Simulation summary

[DFT (PBEsol)] Na5YSe2S2 (space group P21): hole mass (harmonic mean over directions) = 1.832 m_e